{"formula": "thermal ALD of CuAl2 on Al/Cu-terminated θ-CuAl2(101) from Cu(hfac)(vtms), then AlH3(N(CH3)3)", "case": "doses: 10 Pa for 2 s then 100 Pa for 10 s, with 5 s purges, hfac: hexafluoroacetylacetonate, vtms: vinyltrimethylsilane, SiC5H12", "xc": "a mean-field microkinetic model on r²SCAN+rVV10//rev-vdW-DF2 (worse than guessing on published processes)", "remark": "this model missed its lab check; the precursor already loosens a ligand as it lands; the model has no sink for the precursor's carbon, so any that stays limits growth; some by-products' volatility is assumed; saturation is unsure, as dense layers rebuild the surface; the cycles deposit an excess of the co-reactant's metal, with solid Al2O3 favoured; the co-reactant alone keeps depositing its own metal", "net Al growth per cycle (200 °C) [atoms/nm²]": 330000, "net Cu growth per cycle (200 °C) [atoms/nm²]": 0.00}